r²SCAN run on NbV4Mn5 (P4/mmm), (101) surface, 11.3 Å film finished: DOS within ~0.2 eV of EF = 0.654 states/eV per atom